{"compound": "HfZrO4", "space_group": "Cmmm", "system": "P on Zr's site", "method": "r2SCAN meta-GGA", "r_min(P–O), charge state q = +1 [Å]": 1.57, "distance of the P atom from the lattice site, charge +1 [Å]": 0.68, "r_min(P–O), charge state q = -1 [Å]": 1.68, "distance of the P atom from the lattice site, charge -1 [Å]": 0.53}
{"compound": "B-diniobium pentoxide", "space_group": "C2/c, no. 15", "system": "P incorporated on the Nb sublattice (P_Nb)", "method": "HSE06 hybrid DFT", "r_min(P–O), charge state q = -2 [Å]": 1.58, "distance of the P atom from the lattice site, charge -2 [Å]": 0.48}